Calculated properties

crystal  space group  theory  valence spin splitting [meV]  conduction spin splitting [meV]
C13H9FN2O4  P21, no. 4  r2SCAN with spin–orbit coupling  0.00  0.00